RPBE//rev-vdW-DF2 gives the reaction Al(CH3CH(CH2)CH3)2(Me-amd)* → Al(CH3CH(CH2)CH3)2* + Me-amd* on Al-terminated θ-CuAl2(001) (Me-amd: N,N'-dimethylacetamidinate) (remark: this method puts whole depositions too far uphill) a ΔE$_{rxn}$ (species adsorbed separately) of -0.42 eV.
rev-vdW-DF2 gives the reaction SiFI3* → SiFI2* + I* on Ni-terminated δ-Ni2Si(100) (axes b < a < c) (remark: not checked against measurements) a ΔE$_{rxn}$ (species adsorbed separately) of -2.12 eV.
r2SCAN+rVV10 predicts that the reaction O-H* + Mo(C6H6)2 → O-Mo(C6H6)(C6H6·H)* at a full inhibitor layer of acetic acid (bound by AcOH + OH* → C2H3O2* + H2O; 3.4 per nm²), less one molecule per cell, on a-SiO$_{2}$ (4.1 OH/nm²) (1.45 nm² periodic slab model) (remark: not checked against measurements; a spectator ligand has slipped on or left its metal; a structure isn't fully relaxed; one patch of a glass that a learned potential made; the slab has a lower form) has a reaction energy with the products still adsorbed, referenced to the separated reactants of 0.35 eV.
r2SCAN+rVV10//rev-vdW-DF2 gives the CH$_{3}$CH$_{2}$OH* + F* → CH$_{3}$CH$_{2}$O* + HF* step on the (110) surface of Mo (remark: not checked against measurements) a ΔE$_{rxn}$ (species adsorbed separately) of 0.16 eV.
optB88-vdW//rev-vdW-DF2 predicts that the reaction Ir(Me-amd)(CO)* → Ir(Me-amd)* + CO* on Ir(111) (Me-amd: N,N'-dimethylacetamidinate) (remark: this method puts whole depositions too far uphill) has a ΔE$_{rxn}$ (species adsorbed separately) of 0.02 eV.
r2SCAN+rVV10//rev-vdW-DF2 gives dissociation of adsorbed CH$_{3}$Br into CH$_{3}$* and Br* on Si-terminated Mo$_{3}$Si(110) (remark: not checked against measurements) a ΔE$_{rxn}$ (species adsorbed separately) of -1.30 eV.
rev-vdW-DF2 predicts that the cleavage of the N,N'-dimethylacetamidinate ligand from adsorbed AlH(Me-amd) on Al/Sc-terminated Al$_{3}$Sc(111) (both fragments remaining adsorbed) (Me-amd: N,N'-dimethylacetamidinate) (remark: this method puts whole depositions too far uphill) has a ΔE$_{rxn}$ (species adsorbed separately) of 0.22 eV.
rev-vdW-DF2 gives SiCl$_{2}$F* dissociation to SiCl$_{2}$* + F* on Si-terminated IrSi(011) (cell axes ordered b < a < c) (remark: not checked against measurements) a ΔE$_{rxn}$ (species adsorbed separately) of -0.51 eV.
optB88-vdW//rev-vdW-DF2 predicts that Ru(PF$_{3}$)$_{3}$(ads) → Ru(PF$_{3}$)$_{2}$(ads) + PF$_{3}$(ads) on RuAl(100) with Al termination (remark: this method puts whole depositions too far uphill; an adsorbate has partly split) has a ΔE$_{rxn}$ (species adsorbed separately) of -0.32 eV.
optB88-vdW//r2SCAN+rVV10 predicts that the reaction Ti(NMe2)4 → Ti(NMe2)3* + NMe2* (Ti(NMe2)4 = tetrakis(dimethylamido)titanium) at a full inhibitor layer of (dimethylamino)trimethylsilane (bound by SiMe3(NMe2) → SiC5H14N* + ½ H2; 1.9 per nm²) on bare ruthenium(0001) (1.57 nm² periodic slab model) (remark: not checked against measurements; the inhibitors move aside, over an unknown barrier) has a reaction energy with the products still adsorbed, referenced to the separated reactants of -0.06 eV.
RPBE//r2SCAN+rVV10 gives the etch step (*Si)Si(OH)3 + OH(g) → *Si• + Si(OH)4(g) (OH• breaking the last Si-Si back bond; once the site has reacted with 2 H2O) on Si(111), with one H on each top Si atom (1.15 nm² cell) (remark: not checked against measurements; its electronic state is in doubt) an E(adsorbed products) − E(separated reactants) of -3.84 eV and an E$_{des}$ of the gaseous product of -0.27 eV.
optB88-vdW//rev-vdW-DF2 gives the elementary step SiHCl$_{3}$* → SiCl$_{3}$* + H* at the Co/Si-terminated (100) surface of CoSi (remark: not checked against measurements; a pose with a barely broken bond is lower) a ΔE$_{rxn}$ (species adsorbed separately) of -0.45 eV.
rev-vdW-DF2//r2SCAN+rVV10 gives the reaction O-H* + O-ZnEt* → (O)2Zn* + C2H6 (later ligand exchange; following O-H* + ZnEt2 → O-ZnEt* + C2H6; the grafted Zn is bonded to one O and one OH of the surface) on hydroxylated bixbyite In2O3(111), with 3.4 bridging OH per nm² (1.78 nm² cell) (remark: not checked against measurements) an overall reaction energy to separated products, best site found of 1.04 eV.
r2SCAN+rVV10//rev-vdW-DF2 gives the reaction CF2C(O)O* → CFC(O)O* + F* on Rh(211) (remark: not checked against measurements; the slab's lower magnetic state isn't used) a ΔE$_{rxn}$ (species adsorbed separately) of -0.75 eV.
rev-vdW-DF2//r2SCAN+rVV10 predicts that the reaction [CH3O]* + RuCp2 → C5H5* + [CH3O]Ru(C5H5)* (RuCp2 = bis(cyclopentadienyl)ruthenium) at a full inhibitor layer of trimethoxy(propyl)silane (bound by Si(nPr)(OMe)3 → SiC5H13O2* + CH3O*; 1.7 per nm²), less one molecule per cell, on clean TiN(100) (1.78 nm² periodic slab model) (remark: not checked against measurements) has a reaction energy with the products still adsorbed, referenced to the separated reactants of 0.85 eV and a reaction energy including product desorption, relative to the separated reactants of 2.48 eV.
HSE06-D3(BJ)//r2SCAN+rVV10 predicts that the reaction N-H* + Hf(NMe2)4 → N-Hf(NMe2)3* + HNMe2 (Hf(NMe2)4 = tetrakis(dimethylamido)hafnium) at a full inhibitor layer of butanoic acid (bound by nPrCOOH + NH2* → C4H7O2* + NH3; 4.3 per nm²), less one molecule per cell, on amorphous Si$_{3}$N$_{4}$, surface groups: 4.3 NH$_{2}$/nm² + 4.3 NH/nm² (1.16 nm² periodic slab model) (remark: not checked against measurements; its edge-sharing tetrahedra may be unusually reactive; one patch of a glass that a learned potential made; the slab has a lower form) has a reaction energy with the products still adsorbed, referenced to the separated reactants of 1.31 eV.
r2SCAN+rVV10//rev-vdW-DF2 predicts that scission of surface-bound Al(CH$_{3}$)$_{3}$ into surface-bound Al(CH$_{3}$)$_{2}$ and CH$_{3}$ on Ni(111) (remark: this method puts whole depositions too far uphill) has a ΔE$_{rxn}$ (species adsorbed separately) of -0.38 eV.
r2SCAN+rVV10//rev-vdW-DF2 gives the reaction H2O* + O* → 2 OH* on Al-terminated γ-TiAl(110) (remark: not checked against measurements; the slab's lower magnetic state isn't used) a ΔE$_{rxn}$ (species adsorbed separately) of 0.08 eV.
optB88-vdW//r2SCAN+rVV10 gives the reaction Hf(NMe2)4 → HfC8H24N4(H)* (in which the surface's O-H bond parts, with what it took from the surface in brackets; Hf(NMe2)4 = tetrakis(dimethylamido)hafnium) at a full inhibitor layer of butylamine (bound by BuNH2 + OH* → C4H10N* + H2O; 4.2 per nm²), less one molecule per cell, on amorphous HfO2 with 6.7 OH per nm² (1.19 nm² cell) (remark: not checked against measurements; one patch of a glass that a learned potential made) a reaction energy with the products still adsorbed, referenced to the separated reactants of -1.11 eV.
PBE0-D3(BJ) on r2SCAN+rVV10 geometries gives the reaction Mg-O + HF → Mg-F + H-O of one molecule with one Mg-O bond in MgSiO$_{3}$ (amorphous) (average of 3 typical bonds) (remark: the same calculation in r2SCAN+rVV10 missed its lab check on reaction energies; a learned potential made the glass; the search is unsure in glasses with a metal; many such bonds gave no path; at some sites the attacked bond doesn't fully break) a reaction energy relative to the gas-phase molecule and the pristine glass (negative = exothermic) of -0.22 eV.
optB88-vdW//r2SCAN+rVV10 gives the reaction HfCp(OMe)3 → Hf(C5H5)(OMe)2* + OMe* (HfCp(OMe)3 = (cyclopentadienyl)trimethoxohafnium) on bare Cu(111) (0.88 nm² cell) (remark: not checked against measurements) a reaction energy from the separated reactants to the adsorbed products, with the surface annealed of -0.68 eV.
r2SCAN+rVV10//rev-vdW-DF2 gives AlCl₄* dissociation to AlCl₃* + Cl* on the IrAl(110) surface exposing both Al and Ir (remark: this method puts whole depositions too far uphill) a ΔE$_{rxn}$ (species adsorbed separately) of -0.54 eV.
optB88-vdW//rev-vdW-DF2 predicts that SiH$_{2}$I$_{2}$* dissociation into SiHI$_{2}$* and H* on the Si-terminated C49-TiSi$_{2}$(021) surface (a < c < b) (remark: not checked against measurements; the surface itself rearranges) has a ΔE$_{rxn}$ (species adsorbed separately) of -1.08 eV.
optB88-vdW//rev-vdW-DF2 predicts that the reaction CoCp(CO)* → Co(Cp)* + CO* on Co/Si-terminated CoSi2(110) (remark: this method puts whole depositions too far uphill) has a ΔE$_{rxn}$ (species adsorbed separately) of -0.33 eV.